DFT results

the Pd(111)–wurtzite-structured ZnO(10−10) interface was studied in r2SCAN+rVV10 (remark: this method failed a lab check: a work of adhesion's change between two substrates), where its work of separation equals 1.71 J/m², its work of adhesion (at most twice the metal's surface energy) equals 1.71 J/m² and its contact angle equals 95.4 degrees.

Within r2SCAN+rVV10, I4/mmm VNi3(001) on Cmcm NaAlF4(010) is found to have a shortest distance across of 2.34 Å and an interface dipole of 2.30 eV.

the Rh(001)–bismite-structured Bi2O3(010) interface was studied in r2SCAN+rVV10 with HSE06 band edges, where its electron barrier equals 1.44 eV.

the Si(110)/DyNiSb(110) heterojunction was studied in r2SCAN+rVV10 with HSE06 band edges (remark: 4f levels left out), where its valence offset (film less substrate) equals -0.304 eV and its conduction offset (film less substrate) equals 0.379 eV.

Within r2SCAN+rVV10, P-4m2 Ga2AsP(100) [zincblende (110)] on P4mm BaTiO3(100), fit 4 is found to have a work of separation of 0.743 J/m², a shortest distance across of 1.93 Å and an interface dipole of 0.996 eV.

Cu(111) on HfO2(001) (tetragonal zirconia structure) was studied in r2SCAN+rVV10 with HSE06 band edges, where its electron barrier equals 1.75 eV.

Within r2SCAN+rVV10, C2/m Al2O3(100) on R-3m Ba3Nb2O8(01-15) is found to have a work of separation of 1.19 J/m², a shortest distance across of 1.85 Å and an interface dipole of 0.661 eV.

Within r2SCAN+rVV10, Pb(111) on YVO4(110) (zircon structure) (remark: this method failed a lab check: a work of adhesion's change between two substrates) is found to have a work of separation of 0.360 J/m², a work of adhesion (at most twice the metal's surface energy) of 0.357 J/m² and a contact angle of 103 degrees.

Within r2SCAN+rVV10, the BaPd(111)/RuAl2(101) interface (remark: this method failed a lab check: work of separation) is found to have a work of separation of 1.93 J/m².

Within r2SCAN+rVV10 with HSE06 band edges, a bilayer with WS2 on top of Bi2Te2S (remark: this method failed a lab check: barrier for holes) is found to have a hole barrier from the lower sheet into the upper of 0.191 eV.

Fm-3m Ar(110) on Pbcn CaNb2O6(100), fit 4 was studied in r2SCAN+rVV10 with HSE06 band edges, where its valence offset (film less substrate) equals -6.02 eV and its conduction offset (film less substrate) equals -0.898 eV.

Within r2SCAN+rVV10, the MoSe2(0001)/LaYO3(100) interface is found to have a work of separation of 0.458 J/m², a shortest distance across of 3.05 Å and an interface dipole of 0.179 eV.